First-principles data

Calculations on the (100) Nb2Ni surface (space group I4/mcm, #140) (6.2 Å thin film) with HSE06 hybrid DFT (remark: doubtful: it includes the strain energy of another functional's geometry) yield a surface energy per unit area of 2.67 J m-2.